{"compound": "B1 cadmium sulphide", "system": "+1% equibiaxial strain in (110)", "method": "HISS", "theoretical smallest direct gap [eV]": 3.336, "energy relative to the unstrained cell [meV/atom]": 1.832, "mean in-plane stress, positive in tension [GPa]": 1.452, "expt.": "unstrained CdS (wurtzite, P63mc): band gap = 2.42 eV (at Γ)"}
{"compound": "Ba₄Se₂BrCl₃", "space_group": "Cm", "method": "HISS", "theoretical smallest direct gap [eV]": 4.527}
{"compound": "Ga₃InTe₃S", "space_group": "P3m1", "system": "at p = 2 GPa", "method": "DD-PBE0", "theoretical smallest direct gap [eV]": 1.140}
{"compound": "ZnSr₂Se₂F₂", "space_group": "P-4m2", "system": "constrained to the Sr₂ZnTe₂F₂ lattice", "method": "HSE06", "theoretical smallest direct gap [eV]": 2.375}
{"compound": "B₃PAsSb", "space_group": "Cm", "system": "+1.6% strain along [100], no Poisson relaxation", "method": "GLLB-SC", "theoretical smallest direct gap [eV]": 1.306}
{"compound": "SnGe", "space_group": "C2/m", "system": "at p = 8 GPa", "method": "HSE06", "theoretical smallest direct gap [eV]": 0.682}
{"compound": "AlLiK₂H₆", "space_group": "Fm-3m", "system": "at p = 4.5 GPa", "method": "GW (G0W0 from PBE)", "theoretical smallest direct gap [eV]": 5.500}
{"compound": "Mn2OSe", "space_group": "Fdd2", "method": "r2SCAN+rVV10", "theoretical smallest direct gap [eV]": 1.710}
{"compound": "SnZnMgO₄", "space_group": "Imma", "method": "HSE06", "theoretical smallest direct gap [eV]": 3.941}
{"compound": "lanthanum vanadate", "space_group": "I4₁/a", "system": "constrained to the LaTaO₄ lattice", "method": "HSE06", "theoretical smallest direct gap [eV]": 4.717}
{"compound": "Sn₃S₂Se₄", "space_group": "P-3m1", "method": "PBE0", "theoretical smallest direct gap [eV]": 2.458}
{"compound": "Sc₂SSe₂", "space_group": "Immm", "method": "HSE06", "theoretical smallest direct gap [eV]": 1.916}
{"compound": "NbTaGa₂O₈", "space_group": "Cmmm", "method": "vdW-DF3-opt1", "theoretical smallest direct gap [eV]": 1.730}
{"compound": "LaBa₂AsO₆", "space_group": "Fm-3m", "method": "HSE06", "theoretical smallest direct gap [eV]": 5.680}
{"compound": "TaLi₇O₆", "space_group": "R3", "system": "-2.25% equibiaxial strain in (11-20), other strain components zero", "method": "LDA", "theoretical smallest direct gap [eV]": 4.710}
{"compound": "ZnCdMg₂O₄", "space_group": "P4mm", "system": "-4.5% equibiaxial strain in (001)", "method": "B3LYP", "theoretical smallest direct gap [eV]": 3.169}
{"compound": "ZnSc₂GeO₆", "space_group": "R3", "system": "shear strain of +1.8% between the [11-20] and [1-100] directions", "method": "vdW-DF3-opt1", "theoretical smallest direct gap [eV]": 3.470}
{"compound": "AuSr₂Sb", "space_group": "Fm-3m", "method": "optB86b-vdW", "theoretical smallest direct gap [eV]": 0.742}
{"compound": "Al₂B₃N₅", "space_group": "I-4m2", "system": "at p = 2.5 GPa", "method": "SCAN", "theoretical smallest direct gap [eV]": 3.837}
{"compound": "ZnCs₂F₄", "space_group": "I4/mmm", "method": "B3PW91", "theoretical smallest direct gap [eV]": 8.032}
{"compound": "InGaAsP", "space_group": "P-4m2", "method": "r2SCAN+D3(BJ)-ATM", "theoretical smallest direct gap [eV]": 0.898}
{"compound": "PbAlO₃", "space_group": "P-31m", "system": "+1% strain along [11-20], no Poisson relaxation", "method": "HSE06", "theoretical smallest direct gap [eV]": 1.351, "energy relative to the unstrained cell [meV/atom]": 0.988, "uniaxial stress, positive in tension [GPa]": 2.141}
{"compound": "GeIBr₂", "space_group": "C2/m", "system": "at p = 4 GPa", "method": "HSE06+D3", "theoretical smallest direct gap [eV]": 3.139}
{"compound": "OsSbS", "space_group": "P21/c", "method": "DD-r2SCANH", "theoretical smallest direct gap [eV]": 1.793, "expt.": "band gap = 1.2 eV (thermal gap, from data above 700 K, resistivity vs temperature)"}
{"compound": "BaLaAgS3", "space_group": "Cmcm", "system": "+3% uniaxial strain along [001], other dimensions held", "method": "DD-RSH-CAM", "theoretical smallest direct gap [eV]": 3.480}
{"compound": "Tl₂MgSiTe₄", "space_group": "I-42m", "system": "-3% axial strain in the [100] direction", "method": "GLLB-SC", "theoretical smallest direct gap [eV]": 1.565}
{"compound": "LiAgPb2Br6", "space_group": "R3", "method": "TASK", "theoretical smallest direct gap [eV]": 4.178}
{"compound": "SnCdSeO₆", "space_group": "P312", "method": "GW (G0W0 from r2SCAN)", "theoretical smallest direct gap [eV]": 3.608}
{"compound": "MgPb₄S₅", "space_group": "R-3m", "system": "at p = 1 GPa", "method": "HISS", "theoretical smallest direct gap [eV]": 1.188}
{"compound": "AlGaInP₃", "space_group": "Cc", "method": "HSE06", "theoretical smallest direct gap [eV]": 2.605}
{"compound": "tetragonal silver cadmium iodide", "space_group": "I-42m", "method": "HISS", "theoretical smallest direct gap [eV]": 3.398}
{"compound": "Ga₅InSb₃As₃", "space_group": "P3m1", "method": "HSE12", "theoretical smallest direct gap [eV]": 0.331}